Simulation summary

Task: estimate the HSE result for orthorhombic AgGaSTe in I212121.
Answer: calculated band gap 1.57 eV

Task: estimate the r²SCAN result for orthorhombic Zn5S4Se in Imm2 (remark: without LO-TO splitting).
Answer: highest optical phonon frequency at Γ 335 1/cm

Task: estimate the PBE0+SOC result for monoclinic Mg4Pb2Se5S in C2/m.
Answer: ΔE_mix vs. P-3m1 Mg2PbS3 and P-3m1 Mg2PbSe3 2.137 meV atom⁻¹

Q: What does HSE give for rhombohedral Ba2LaTaO6 in R-3 ([1-100] axis strained uniaxially by +2.4%) (remark: doubtful: the cells may differ in a second way, such as a distortion that only some of them made, so their differences needn't come from the stated change)?
A: The minimum distance from Ba to its nearest neighbors is 2.753 Å and the longest Ba–neighbour distance in the first coordination sphere is 2.773 Å.

Q: What does r²SCAN give for CoN in F-43m (at 12 GPa) (remark: without LO-TO splitting)?
A: The highest optical phonon frequency at Γ is 688 1/cm.

Q: What does r²SCAN give for RhPt2Zn in Cmmm (-1.5% biaxial strain in the (001) plane)?
A: The volume per atom is 14.1 A^3/atom.

Q: What does r²SCAN give for rhombohedral Mg2HfGeSe6 in R3?
A: The lowest q = 0 optical phonon frequency ν_opt (minus sign if imaginary) is 56.08 1/cm.

Q: What does AM05 give for orthorhombic Hf3VO8 in Immm?
A: The net magnetic moment μ is 0.08 μB/atom.

Q: What does GGA-PBEsol give for tetragonal NaMnSb in P4/nmm (remark: not the ground state)?
A: The enthalpy of formation is 0.09 eV atom⁻¹.

Task: estimate the r²SCAN result for orthorhombic BaSeI in Immm (lattice fixed to that of BaTeI) (remark: without LO-TO splitting).
Answer: highest optical phonon frequency at Γ 280 1/cm

Q: What does r²SCANh+SOC give for orthorhombic Hg2ZnSeTe2 in Imm2 (under 3 GPa)?
A: The calculated lowest direct bandgap is 0.377 eV.

Task: estimate the HSE result for monoclinic AuMnO2 in C2/m (remark: not the ground state).
Answer: calculated band gap 1.09 eV

Task: estimate the TASK result for monoclinic lithium hexafluoroarsenate (LiAsF6) in C2/m.
Answer: effective mass of electrons 2.16 m_0

Task: estimate the GGA-PBEsol result for trigonal SrBe2P2 in P-3m1.
Answer: Θ_D (elastic) 523.1 K

Task: estimate the PBEsol+SOC result for Fe3CoMn2 in P4/mmm (remark: doubtful: the average over energy may be far from the value at the Fermi level itself, and can even change the other way).
Answer: density of states within about 0.2 eV of the Fermi energy 1.231 states/eV per atom

Q: What does r²SCAN0 give for orthorhombic Pb3Se2Te in Imm2 (lattice fixed to that of Hg3Se2Te)?
A: The calculated lowest direct bandgap is 1.958 eV.

Q: What does r²SCAN+D3(BJ) give for trigonal Ga4Te3Se in P3m1?
A: The volume per atom is 29.0 A^3/atom.

Task: estimate the GGA-PBEsol result for PbCd2S3 in Imm2 (+3% uniaxial strain along [001]).
Answer: strain energy per atom 1.252 meV atom⁻¹ and uniaxial stress (tension positive) 0.516 GPa

Q: What does GGA-PBEsol give for monoclinic CaP2 in P21/m?
A: The ⟨d⟩ from the P site to its 2 NNs is 2.269 Å.

Task: estimate the WC result for AuInSn2 in P4/mmm (remark: doubtful).
Answer: density of states within about 0.2 eV of the Fermi energy 0.447 states/eV per atom and mean Fermi velocity ⟨v_F⟩ 8.110 10⁵ m/s

Task: estimate the r²SCAN+D4 result for tetragonal LaZnSi in I-4m2 (lattice fixed to that of LaAuSi).
Answer: density of states within about 0.2 eV of the Fermi energy 0.589 states/eV per atom

Q: What does PET-OMAD-S (machine-learned potential) give for tetragonal TiRhCu2 in I4/mmm?
A: The lowest q = 0 optical phonon frequency ν_opt (minus sign if imaginary) is 158.9 1/cm.

Task: estimate the GGA-PBEsol result for hexagonal Ti6AgGe in P-6m2 (lattice fixed to that of Ti6AgSn) (remark: doubtful).
Answer: e-ph resistivity at 300 K (I ∥ ab) 106.7 μΩ·cm, ρ_ph(300 K) along c 196.9 μΩ·cm, λ 0.358 and conduction-electron mean free path at 300 K 1.950 nm

Task: estimate the r²SCAN result for tetragonal ZnZr2Ti in P4/mmm.
Answer: enthalpy of formation -0.12 eV atom⁻¹

Task: estimate the GGA-PBEsol result for tetragonal MgHgZn2S4 in I-42m.
Answer: ε(0) 10.2

Q: What does GGA-PBEsol give for hexagonal Ti2Ag2InGa in P-6m2?
A: The c33 is 185.7 GPa, the c44 is 45.95 GPa, the directionally averaged bare plasma frequency is 3.916 eV, the Drude plasma frequency for light polarized in the basal plane is 2.412 eV, the intraband plasma energy for polarisation parallel to the c axis is 5.862 eV and the direction-averaged ρλ is 11.26 10⁻¹⁶ Ω m².

Q: What does GGA-PBEsol give for monoclinic Na2MgZrSe4 in P2/m (under biaxial strain of +0.5% in the (010) plane)?
A: The lowest q = 0 optical phonon frequency ν_opt (minus sign if imaginary) is 47.95 1/cm.

Task: estimate the HSE06+BSE result for cubic boron nitride.
Answer: index of refraction at 589 nm (excitons included) 2.239
In the lab, it shows a refractive index of 2.117 (zincblende, visible range).

Task: estimate the r²SCAN+rVV10 result for hexagonal Mg2NiSi in P63/mmc.
Answer: density of states within about 0.2 eV of the Fermi energy 0.321 states/eV per atom

Task: estimate the GGA-PBEsol result for rhombohedral AlBP2 in R3m ([0001] axis strained uniaxially by +2%).
Answer: lowest q = 0 optical phonon frequency ν_opt (minus sign if imaginary) 135.1 1/cm, orientation-averaged phonon thermal conductivity at 300 K 61.92 W/mK, lattice contribution to the thermal conductivity normal to the c axis at 300 K 63.11 W/mK, c-axis κ_lat at 300 K 59.53 W/mK and κ_l,avg (300 K, no isotope scattering) 62.90 W/mK

Q: What does MACE-MPA-0 (machine-learned potential) give for rhombohedral Pb4SnTe5 in R-3m?
A: The volume per atom is 34.9 A^3/atom.

Task: estimate the GGA-PBEsol result for PdTe2 in P-3m1 (+2% uniaxial strain along [11-20], other dimensions held).
Answer: lowest q = 0 optical phonon frequency ν_opt (minus sign if imaginary) 75.32 1/cm